## m-zirconium oxide, substitutional Y impurity at the Zr site paired with a substitutional Si impurity at the Zr site (Y_Zr–Si_Zr), charge 0, spin 1/2, about C1 symmetry, nucleus: Zr with 7 O at 2.05 to 2.27 Å, 2.27 Å from the atom with the most spin
PBEsol on HSE06 geometries results
remark: a lower, rearranged state exists
e²qQ/h (⁹¹Zr): -26.0 MHz
spin-up minus spin-down electron count in the atom's Voronoi cell: -0.005 electrons